Simulation summary

Compound; Symmetry; Case; Functional; Result
MnGaSi(001) surface; I4/mmm; 9.2 Å film; DFT (r2SCAN); "mean nearest-neighbor separation 2.416 Å; geometric slab thickness excluding atomic radii 6.534 Å; shortest interatomic contact 2.344 Å"
Na₂NiSe₂; Cmc2₁; -; DFT (r2SCAN); θ_D from elastic constants 243.1 K